Formula  Space group  System  Method  Theoretical energy gap [eV]  observed
hexagonal Rb₂PaTaSe₆  P6₃/mmc  -  hybrid DFT (HSE06)  0.00  -
orthorhombic Ba₂B₆O₁₁  Fdd2  start: r²SCAN  GW (G₀W₀@r2SCAN)  8.67  -
trigonal BeAl₂O₄ (beryllium aluminum oxide)  P3̄m1  -  hybrid DFT (HSE06)  8.36  BeAl2O4 (Pnma): band gap 9.0 eV (approximate value)
monoclinic Ca₄BiBr₅  C2/m  -  DD-r2SCANH with spin-orbit coupling  2.41  -
trigonal Pb₂MgF₆  P3̄  -  hybrid DFT (HSE06)  6.14  -
MgSO4  Cmcm  -  hybrid DFT (HSE06)  7.79  -
trigonal Li₂Pt(OH)₆ (lithium hexahydroxyplatinate)  P3̄1m  -  hybrid DFT (HSE06)  4.53  -
KI7O18  P3  -  hybrid DFT (HSE06)  4.06  -
tetragonal BaPb₂BrF₅  P4/nmm  -  DFT (r2SCAN)  3.81  -
monoclinic K₂Te₅  C2/m  -  hybrid DFT (HSE06)  0.58  -
trigonal KNaSO₄  P31c  -  hybrid DFT (HSE06)  6.52  -
tetragonal Fe₃Sb  I4/mmm  -  DFT (r2SCAN)  0.00  -
orthorhombic Cs₂VF₆  Cmcm  -  r2SCAN+U  1.46  -
Ca3Co3Fe2O12  Pm  -  r2SCAN+U  0.00  -
cubic CsLaMgF₆  F4̄3m  -  hybrid DFT (HSE06)  9.19  -
TlInBr2  R-3m  -  hybrid DFT (HSE06)  2.08  -
cubic Rb₂BiTaO₆  Fm3̄m  -  r2SCANh  1.71  -
tetragonal K₂MnF₅ (potassium pentafluoromanganate(III))  P4/mmm  -  r2SCAN+U  2.16  -
rhombohedral BaFeO₃  R3m  -  DFT (r2SCAN)  0.85  -
(PSCl3)(SCl3)(PCl6)  P3m1  -  r2SCAN+D4  0.50  -
hexagonal Sc₂Al  P6̄2c  -  DFT (r2SCAN)  0.00  -
cubic Cs₂NaAgF₆  Fm3̄m  -  DFT (r2SCAN)  1.30  -
rhombohedral BaNb₂V₂O₁₁  R3̄m  -  hybrid DFT (HSE06)  3.58  -
PbAu2S2  C2/c  -  optB86b-vdW  0.87  -